compound  symmetry  functional  free-carrier plasma energy [eV]
intermetallic CaMg<sub>4</sub>Ir  Pmma, #51  r2SCAN, from the optical spectrum  3.90